TPSS run on TiBi2PbO6 [Pmm2] finished: reciprocal of the direction-averaged inverse hole effective mass = 1.120 m₀
TPSS run on Ti3PbSr2O9 [P4/mmm] (remark: doubtful) finished: reciprocal of the direction-averaged inverse hole effective mass = 1.417 m₀